Calculated properties

TiTaNbC$_{3}$ [No. 107]
functional: DFT-PBE
cell length a: 3.139 Å
cell parameter along the c axis: 13.29 Å
calculated density: 9.071 g/cm³
average nearest-neighbor distance ⟨d$_{NN}$⟩: 2.179 Å
shortest nearest-neighbor distance: 2.168 Å